Simulation summary

With GGA-PBEsol, we obtain for pseudomorphic Os on Au(111) (remark: the same calculation in r2SCAN+rVV10 missed its lab check on wetting) a wetting energy per atom for monolayer 1 (relative to unstrained bulk metal, negative if wetting is favorable) of 2.29 eV, a per-atom energy of added monolayer 2 with the unstrained bulk metal as zero of -0.34 eV, a per-atom energy of added monolayer 3 with the unstrained bulk metal as zero of 0.14 eV, a change in surface energy on adding the first monolayer, relative to the bulk metal of 5.08 J/m2, a binding energy per atom of the first monolayer relative to free atoms (positive = bound) of 7.17 eV and a ΔE_bury per atom (first ML beneath one substrate layer) of -0.62 eV.
Calculations on Ti grown pseudomorphically on clean WC(0001) with W termination with RPBE (remark: the same calculation in r2SCAN+rVV10 missed its lab check on wetting) yield a wetting energy per atom for monolayer 1 (relative to unstrained bulk metal, negative if wetting is favorable) of -0.26 eV, a per-atom energy of added monolayer 2 with the unstrained bulk metal as zero of 0.01 eV, a per-atom energy of added monolayer 3 with the unstrained bulk metal as zero of 0.06 eV, a change in surface energy on adding the first monolayer, relative to the bulk metal of -0.57 J/m2 and a binding energy per atom of the first monolayer relative to free atoms (positive = bound) of 5.07 eV.
With RPBE, we obtain for a coherent epitaxial Fe film on Pt(111) (remark: the same calculation in r2SCAN+rVV10 missed its lab check on wetting) a wetting energy per atom for monolayer 1 (relative to unstrained bulk metal, negative if wetting is favorable) of 0.17 eV, a per-atom energy of added monolayer 2 with the unstrained bulk metal as zero of 0.10 eV, a per-atom energy of added monolayer 3 with the unstrained bulk metal as zero of 0.18 eV, a change in surface energy on adding the first monolayer, relative to the bulk metal of 0.39 J/m2, a binding energy per atom of the first monolayer relative to free atoms (positive = bound) of 4.10 eV and a ΔE_bury per atom (first ML beneath one substrate layer) of -0.93 eV.
With RPBE, we obtain for pseudomorphic Hf on Mo(100) (remark: the same calculation in r2SCAN+rVV10 missed its lab check on wetting) a wetting energy per atom for monolayer 1 (relative to unstrained bulk metal, negative if wetting is favorable) of -1.06 eV, a per-atom energy of added monolayer 2 with the unstrained bulk metal as zero of 0.10 eV, a per-atom energy of added monolayer 3 with the unstrained bulk metal as zero of 0.11 eV, a change in surface energy on adding the first monolayer, relative to the bulk metal of -1.69 J/m2, a binding energy per atom of the first monolayer relative to free atoms (positive = bound) of 6.96 eV and a ΔE_bury per atom (first ML beneath one substrate layer) of 1.21 eV.
Calculations on a coherent epitaxial Ni film on W(100) with RPBE (remark: the same calculation in r2SCAN+rVV10 missed its lab check on wetting) yield a wetting energy per atom for monolayer 1 (relative to unstrained bulk metal, negative if wetting is favorable) of -0.85 eV, a per-atom energy of added monolayer 2 with the unstrained bulk metal as zero of -0.20 eV, a per-atom energy of added monolayer 3 with the unstrained bulk metal as zero of 0.41 eV, a change in surface energy on adding the first monolayer, relative to the bulk metal of -1.33 J/m2, a binding energy per atom of the first monolayer relative to free atoms (positive = bound) of 4.98 eV and a ΔE_bury per atom (first ML beneath one substrate layer) of 1.20 eV.
Calculations on a coherent epitaxial Al film on Os(0001) with rev-vdW-DF2 (remark: the same calculation in r2SCAN+rVV10 missed its lab check on wetting) yield a wetting energy per atom for monolayer 1 (relative to unstrained bulk metal, negative if wetting is favorable) of -0.97 eV, a per-atom energy of added monolayer 2 with the unstrained bulk metal as zero of -0.23 eV, a per-atom energy of added monolayer 3 with the unstrained bulk metal as zero of 0.14 eV, a change in surface energy on adding the first monolayer, relative to the bulk metal of -2.37 J/m2, a binding energy per atom of the first monolayer relative to free atoms (positive = bound) of 4.31 eV and a ΔE_bury per atom (first ML beneath one substrate layer) of 0.34 eV.
Calculations on a coherent epitaxial Au film on Hf(0001) with rev-vdW-DF2 (remark: the same calculation in r2SCAN+rVV10 missed its lab check on wetting) yield a wetting energy per atom for monolayer 1 (relative to unstrained bulk metal, negative if wetting is favorable) of -0.97 eV, a per-atom energy of added monolayer 2 with the unstrained bulk metal as zero of 0.06 eV, a per-atom energy of added monolayer 3 with the unstrained bulk metal as zero of 0.20 eV, a change in surface energy on adding the first monolayer, relative to the bulk metal of -1.77 J/m2, a binding energy per atom of the first monolayer relative to free atoms (positive = bound) of 4.34 eV and a ΔE_bury per atom (first ML beneath one substrate layer) of 0.61 eV.
With rev-vdW-DF2, we obtain for pseudomorphic Au on bare MgO(100) (remark: the same calculation in r2SCAN+rVV10 missed its lab check on wetting) a wetting energy per atom for monolayer 1 (relative to unstrained bulk metal, negative if wetting is favorable) of 0.92 eV, a per-atom energy of added monolayer 2 with the unstrained bulk metal as zero of 0.02 eV, a per-atom energy of added monolayer 3 with the unstrained bulk metal as zero of -0.03 eV, a change in surface energy on adding the first monolayer, relative to the bulk metal of 1.68 J/m2 and a binding energy per atom of the first monolayer relative to free atoms (positive = bound) of 2.45 eV.
With rev-vdW-DF2, we obtain for a coherent epitaxial Zn film on Pd(110) (remark: the same calculation in r2SCAN+rVV10 missed its lab check on wetting) a wetting energy per atom for monolayer 1 (relative to unstrained bulk metal, negative if wetting is favorable) of -1.49 eV, a per-atom energy of added monolayer 2 with the unstrained bulk metal as zero of 0.07 eV, a per-atom energy of added monolayer 3 with the unstrained bulk metal as zero of -0.15 eV, a change in surface energy on adding the first monolayer, relative to the bulk metal of -2.20 J/m2, a binding energy per atom of the first monolayer relative to free atoms (positive = bound) of 2.59 eV and a ΔE_bury per atom (first ML beneath one substrate layer) of 0.17 eV.
Calculations on a coherent epitaxial Re film on Ag(100) with GGA-PBEsol (remark: the same calculation in r2SCAN+rVV10 missed its lab check on wetting) yield a wetting energy per atom for monolayer 1 (relative to unstrained bulk metal, negative if wetting is favorable) of 2.93 eV, a per-atom energy of added monolayer 2 with the unstrained bulk metal as zero of -0.85 eV, a per-atom energy of added monolayer 3 with the unstrained bulk metal as zero of 0.63 eV, a change in surface energy on adding the first monolayer, relative to the bulk metal of 5.71 J/m2, a binding energy per atom of the first monolayer relative to free atoms (positive = bound) of 5.86 eV and a ΔE_bury per atom (first ML beneath one substrate layer) of -0.93 eV.
With RPBE, we obtain for pseudomorphic Ag on Mg(0001) (remark: the same calculation in r2SCAN+rVV10 missed its lab check on wetting) a wetting energy per atom for monolayer 1 (relative to unstrained bulk metal, negative if wetting is favorable) of -0.08 eV, a per-atom energy of added monolayer 2 with the unstrained bulk metal as zero of 0.08 eV, a per-atom energy of added monolayer 3 with the unstrained bulk metal as zero of 0.06 eV, a change in surface energy on adding the first monolayer, relative to the bulk metal of -0.14 J/m2, a binding energy per atom of the first monolayer relative to free atoms (positive = bound) of 2.09 eV and a ΔE_bury per atom (first ML beneath one substrate layer) of -0.14 eV.
Calculations on pseudomorphic Pd on Au(110) with GGA-PBEsol (remark: the same calculation in r2SCAN+rVV10 missed its lab check on wetting) yield a wetting energy per atom for monolayer 1 (relative to unstrained bulk metal, negative if wetting is favorable) of 0.20 eV, a per-atom energy of added monolayer 2 with the unstrained bulk metal as zero of 0.26 eV, a per-atom energy of added monolayer 3 with the unstrained bulk metal as zero of 0.05 eV, a change in surface energy on adding the first monolayer, relative to the bulk metal of 0.28 J/m2, a binding energy per atom of the first monolayer relative to free atoms (positive = bound) of 4.24 eV and a ΔE_bury per atom (first ML beneath one substrate layer) of -0.26 eV.
Calculations on a coherent epitaxial Al film on Ir(111) with RPBE (remark: the same calculation in r2SCAN+rVV10 missed its lab check on wetting) yield a wetting energy per atom for monolayer 1 (relative to unstrained bulk metal, negative if wetting is favorable) of -0.88 eV, a per-atom energy of added monolayer 2 with the unstrained bulk metal as zero of -0.20 eV, a per-atom energy of added monolayer 3 with the unstrained bulk metal as zero of 0.11 eV, a change in surface energy on adding the first monolayer, relative to the bulk metal of -2.15 J/m2, a binding energy per atom of the first monolayer relative to free atoms (positive = bound) of 4.04 eV and a ΔE_bury per atom (first ML beneath one substrate layer) of -0.78 eV.
With GGA-PBEsol, we obtain for pseudomorphic Hf on bare TiC(100) (remark: the same calculation in r2SCAN+rVV10 missed its lab check on wetting) a wetting energy per atom for monolayer 1 (relative to unstrained bulk metal, negative if wetting is favorable) of 0.08 eV, a per-atom energy of added monolayer 2 with the unstrained bulk metal as zero of -0.27 eV, a per-atom energy of added monolayer 3 with the unstrained bulk metal as zero of 0.10 eV, a change in surface energy on adding the first monolayer, relative to the bulk metal of 0.13 J/m2 and a binding energy per atom of the first monolayer relative to free atoms (positive = bound) of 6.98 eV.
With RPBE, we obtain for a coherent epitaxial Pd film on V(100) (remark: the same calculation in r2SCAN+rVV10 missed its lab check on wetting; the slab's magnetism may be an artefact; this method wrongly makes the bulk metal magnetic) a wetting energy per atom for monolayer 1 (relative to unstrained bulk metal, negative if wetting is favorable) of -1.21 eV, a per-atom energy of added monolayer 2 with the unstrained bulk metal as zero of 0.02 eV, a per-atom energy of added monolayer 3 with the unstrained bulk metal as zero of 0.11 eV and a change in surface energy on adding the first monolayer, relative to the bulk metal of -2.12 J/m2.
With r2SCAN+rVV10, we obtain for pseudomorphic Co on Ag(100) (remark: this method missed its lab check on wetting; the reference is hcp Co, though this method puts fcc lower) a wetting energy per atom for monolayer 1 (relative to unstrained bulk metal, negative if wetting is favorable) of 1.26 eV, a per-atom energy of added monolayer 2 with the unstrained bulk metal as zero of -0.13 eV, a per-atom energy of added monolayer 3 with the unstrained bulk metal as zero of 0.20 eV and a change in surface energy on adding the first monolayer, relative to the bulk metal of 2.42 J/m2.
Calculations on a coherent epitaxial Pd film on Nb(100) with RPBE (remark: the same calculation in r2SCAN+rVV10 missed its lab check on wetting; this method wrongly makes the bulk metal magnetic) yield a wetting energy per atom for monolayer 1 (relative to unstrained bulk metal, negative if wetting is favorable) of -1.27 eV, a per-atom energy of added monolayer 2 with the unstrained bulk metal as zero of -0.22 eV, a per-atom energy of added monolayer 3 with the unstrained bulk metal as zero of 0.16 eV and a change in surface energy on adding the first monolayer, relative to the bulk metal of -1.84 J/m2.
With RPBE, we obtain for a coherent epitaxial Cu layer on clean ZrN(100) (remark: the same calculation in r2SCAN+rVV10 missed its lab check on wetting) a wetting energy per atom for monolayer 1 (relative to unstrained bulk metal, negative if wetting is favorable) of 0.98 eV, a per-atom energy of added monolayer 2 with the unstrained bulk metal as zero of -0.40 eV, a per-atom energy of added monolayer 3 with the unstrained bulk metal as zero of 0.19 eV, a change in surface energy on adding the first monolayer, relative to the bulk metal of 1.50 J/m2 and a binding energy per atom of the first monolayer relative to free atoms (positive = bound) of 2.06 eV.
With GGA-PBEsol, we obtain for a coherent epitaxial Zn film on Ru(0001) (remark: the same calculation in r2SCAN+rVV10 missed its lab check on wetting) a wetting energy per atom for monolayer 1 (relative to unstrained bulk metal, negative if wetting is favorable) of -0.80 eV, a per-atom energy of added monolayer 2 with the unstrained bulk metal as zero of -0.12 eV, a per-atom energy of added monolayer 3 with the unstrained bulk metal as zero of -0.05 eV, a change in surface energy on adding the first monolayer, relative to the bulk metal of -2.05 J/m2, a binding energy per atom of the first monolayer relative to free atoms (positive = bound) of 2.39 eV and a ΔE_bury per atom (first ML beneath one substrate layer) of 1.01 eV.
Calculations on a coherent epitaxial Pd film on Os(0001) with rev-vdW-DF2 (remark: the same calculation in r2SCAN+rVV10 missed its lab check on wetting) yield a wetting energy per atom for monolayer 1 (relative to unstrained bulk metal, negative if wetting is favorable) of -0.58 eV, a per-atom energy of added monolayer 2 with the unstrained bulk metal as zero of -0.05 eV, a per-atom energy of added monolayer 3 with the unstrained bulk metal as zero of 0.05 eV, a change in surface energy on adding the first monolayer, relative to the bulk metal of -1.42 J/m2, a binding energy per atom of the first monolayer relative to free atoms (positive = bound) of 4.60 eV and a ΔE_bury per atom (first ML beneath one substrate layer) of 1.20 eV.
With GGA-PBEsol, we obtain for a coherent epitaxial Pd film on Ti(0001) (remark: the same calculation in r2SCAN+rVV10 missed its lab check on wetting; the slab's magnetism may be an artefact) a wetting energy per atom for monolayer 1 (relative to unstrained bulk metal, negative if wetting is favorable) of -1.23 eV, a per-atom energy of added monolayer 2 with the unstrained bulk metal as zero of 0.33 eV, a per-atom energy of added monolayer 3 with the unstrained bulk metal as zero of 0.15 eV, a change in surface energy on adding the first monolayer, relative to the bulk metal of -2.71 J/m2, a binding energy per atom of the first monolayer relative to free atoms (positive = bound) of 5.68 eV and a ΔE_bury per atom (first ML beneath one substrate layer) of 0.54 eV.
With GGA-PBEsol, we obtain for pseudomorphic Ti on Pt(111) (remark: the same calculation in r2SCAN+rVV10 missed its lab check on wetting) a wetting energy per atom for monolayer 1 (relative to unstrained bulk metal, negative if wetting is favorable) of -0.62 eV, a per-atom energy of added monolayer 2 with the unstrained bulk metal as zero of -0.13 eV, a per-atom energy of added monolayer 3 with the unstrained bulk metal as zero of 0.14 eV, a change in surface energy on adding the first monolayer, relative to the bulk metal of -1.48 J/m2, a binding energy per atom of the first monolayer relative to free atoms (positive = bound) of 6.44 eV and a ΔE_bury per atom (first ML beneath one substrate layer) of -1.50 eV.
Calculations on Al grown pseudomorphically on clean WC(0001) with W termination with rev-vdW-DF2 (remark: the same calculation in r2SCAN+rVV10 missed its lab check on wetting) yield a wetting energy per atom for monolayer 1 (relative to unstrained bulk metal, negative if wetting is favorable) of -0.79 eV, a per-atom energy of added monolayer 2 with the unstrained bulk metal as zero of -0.28 eV, a per-atom energy of added monolayer 3 with the unstrained bulk metal as zero of -0.02 eV, a change in surface energy on adding the first monolayer, relative to the bulk metal of -1.73 J/m2 and a binding energy per atom of the first monolayer relative to free atoms (positive = bound) of 4.14 eV.
With rev-vdW-DF2, we obtain for a coherent epitaxial Zn film on Ir(111) (remark: the same calculation in r2SCAN+rVV10 missed its lab check on wetting) a wetting energy per atom for monolayer 1 (relative to unstrained bulk metal, negative if wetting is favorable) of -0.82 eV, a per-atom energy of added monolayer 2 with the unstrained bulk metal as zero of -0.09 eV, a per-atom energy of added monolayer 3 with the unstrained bulk metal as zero of -0.02 eV, a change in surface energy on adding the first monolayer, relative to the bulk metal of -2.04 J/m2, a binding energy per atom of the first monolayer relative to free atoms (positive = bound) of 1.93 eV and a ΔE_bury per atom (first ML beneath one substrate layer) of 0.42 eV.